Calculations on cubic Sn3Sb2Se3 (space group Pm-3m, no. 221) with r²SCAN+rVV10 yield a magnetic moment of 0.00 μB/atom.

In the lab, La2CuO4 (Cmce) shows an ordered moment of 0.5 μB (for Cu, approximate value). Calculations on T′-La2CuO4 (space group I4/mmm) with HSE06 hybrid DFT yield a largest atom-resolved magnetic moment of 0.65 μB, a magnetization of 0.00 T and a FM stabilisation energy against the most favourable competing order of -177 meV per magnetic atom.

With r²SCAN+rVV10, we obtain for Ag2Bi2O3 (space group P1) a mass density of 9.21 g/cm^3, an energy relative to competing phases of 75 meV atom⁻¹, a cohesive energy of 3.74 eV atom⁻¹ and a DOS at the Fermi level of 0.09 per eV per atom.

With r2SCAN meta-GGA, we obtain for orthorhombic V6InSn (space group Amm2, no. 38) a ΔHf of -0.08 eV atom⁻¹.